DFT results

formula  space group  system  method  atomic volume [A^3/atom]
wolframite-type GaTaO4  P2/c  +2% biaxial strain in the (010) plane  DFT-HSE06  11
Ga3AlAsSb3  #156  +1% (0001) biaxial strain  DFT-r2SCAN  28